DFT results

Formula & Space group & Theory & Remark & Alloy formation enthalpy from the R$\bar{3}$c parent compounds Ba$_4$IrS$_6$ and Sr$_4$IrS$_6$ [meV/atom] \\
\hline
rhombohedral Ba$_2$IrS$_6$Sr$_2$ & R32, no. 155 & DFT-LDA & doubtful: it includes the strain energy of another functional's geometry & 14.18 \\